DFT results

Within PET-MAD-S 1.6 (machine-learned potential), Ti6Si2CN2 in C2 (remark: doubtful: the cell and its end members may not have kept one structure) is found to have an energy of mixing from Ti6C3N2 and Ti6Si3N2 in the C2/m structure of 215.2 meV/atom.